r2SCAN+U predicts that CrP2O7 in P21 has a lowest optical vibration at Γ of 74 cm⁻¹.
r²SCAN gives V2B(1 0 1) surface in I4/mcm a surface energy of 3.36 J/m².
Boltzmann transport at a constant relaxation time (r2SCAN's bands fitted to HSE06's, with spin-orbit coupling) gives Ga4SnSb2Te in I-42m (temperature: 600, bands: hse06, doping: 19) a Seebeck coefficient with 10¹⁹ electrons per cm³ at 600 K from the bands alone of -241 μV/K, a conductivity mass with 10¹⁹ electrons per cm³ at 600 K of 0.13 mₑ, a complexity factor with 10¹⁹ electrons per cm³ at 600 K of 3.9, a peak power factor with electrons at 600 K for 10 fs of 36.5 μW/(cm K²), a peak power factor with electrons at 600 K for 10 fs along the best axis of 36.7 μW/(cm K²) and a ratio of the best axis's peak power factor with electrons at 600 K to the worst axis's at that doping of 1.0.
r²SCAN gives V3Al2O in P4132 a shear modulus of 109 GPa and a Young's modulus of 260 GPa.
PBEsol predicts that B19 WIr has a density of 21.22 g/cm³, an energy above competing phases of -42 meV/atom and a states at Fermi level of 0.60 per eV per atom.
Experimentally, FeGe0.5Si0.5 (alloy, cubic FeSi type, P213) has a saturation moment per atom of 0.1 μB (polycrystal, 5 K, spontaneous moment, SQUID magnetometry). r²SCAN predicts that ordered FeGe0.5Si0.5 in P4/mmm has a magnetic moment of 0.00 μB per atom.
r2SCAN+rVV10 gives CsAg(NO3)2 in C2/m a density of 4.06 g/cm³, an energy above competing phases of -2 meV/atom and a cohesive energy of 3.80 eV/atom.
r²SCAN predicts that L11 NiCu in R-3m has a share of the positive part of the expansion at 300 K that modes with a negative Grüneisen parameter cancel, by r2SCAN of 0.00 %, a mean linear thermal expansion at 300 K in the full quasi-harmonic approximation by r2SCAN of 13.7 10⁻⁶/K and a thermal stress on silicon for each kelvin (from the expansion by r2SCAN) of 3.16 MPa/K.
HSE06 with spin-orbit coupling where it matters, averaged at 300 K, over all directions gives Ba2InNbO6 in Fm-3m (carriers: holes) a mean hole mass in HSE06 of 2.08 mₑ.
r²SCAN gives PdP3 in Im-3 a resistivity at 300 K of a square wire 8 nm wide in r2SCAN of 121.7 μΩ cm.
r2SCAN+rVV10 gives Sr2CaMoO6 in I4/m a magnetic moment of 0.00 μB per atom.
strained cells' stresses (r2SCAN+rVV10) predicts that ZnTe in F-43m has a longitudinal modulus, as AMSET was given it of 86 GPa.
r²SCAN predicts that Dy5AuTl4 in P4/mmm has a volume of 25.9 Å³ per atom.
As measured, ZnS (cubic, F-43m) has a thermal conductivity of 27 W/(m K) (single crystal, undoped). Boltzmann equation in the hybrid HSE06 gives 10H-ZnS in P63mc a share of the lattice thermal conductivity that is tunnelling between modes at 300 K by the Boltzmann equation in HSE06 of 1.70 %, a ratio of the best direction's lattice thermal conductivity to the worst's at 300 K by the Boltzmann equation in HSE06 of 1.34, a lattice thermal conductivity in its worst direction at 300 K by the Boltzmann equation in HSE06 of 22.40 W/(m K), a mean width of the phonons, as a share of their frequency, at 300 K by the Boltzmann equation in HSE06 of 1.92 %, a mean lattice thermal conductivity at 300 K by the Boltzmann equation in HSE06 of 27.42 W/(m K) and a mean lattice thermal conductivity in HSE06 at 300 K in grains of 20 nm of 3.8 W/(m K).
r2SCAN, intrinsic part, bands filled at 300 K gives Y3C2 in C2/m (remark: without its moments) a spin Hall conductivity in r2SCAN of 10 ħ/e S/cm and a spin Hall conductivity in r2SCAN with the spin along its own flow of 26 ħ/e S/cm.
phonons alone in r2SCAN, at 300 K predicts that ScAlGe in Cmcm has a mean free path of electrons at 300 K in r2SCAN, with any correction for spin-orbit coupling of 11.1 nm and a phonon-limited resistivity at 300 K of 20.63 μΩ cm.
r2SCAN+rVV10 predicts that Rb2TiTeO6 in Fm-3m has a magnetic moment of 0.00 μB per atom.
r²SCAN gives SrGe2(0 0 1) surface in Pnma a surface energy of 0.49 J/m².
r²SCAN gives Ca5Au2N4 in P4/ncc a density of 5.23 g/cm³, an energy above competing phases of 20 meV/atom and a cohesive energy of 4.14 eV/atom.
r²SCAN predicts that SrNi2Al9 in P6/mmm has a formation energy of -0.39 eV per atom.
r²SCAN predicts that cubic Na3SbSe4(1 1 0) surface has an ionization energy of 4.74 eV.
HSE06 gives orthorhombic CaBi2Ta2O9 a calculated least direct gap of 4.33 eV.
PBEsol+DMFT at 600 K with no U on the anions gives Fe-langasite Sr3Fe3SbSi2O14 a photon energy at which an insulator's absorption reaches 5 per μm by DMFT of 4.4 eV, an absorption coefficient at 633 nm by DMFT of 0.0 per μm, a reflectance at 633 nm by DMFT of 9 %, a gap of the paramagnet in DMFT's optics of 2.8 eV and a solar absorptance of a 200 nm film by DMFT of 1.4 %.
r²SCAN gives Ti4AgCdC2 in P-6m2 a volume of 14.5 Å³ per atom.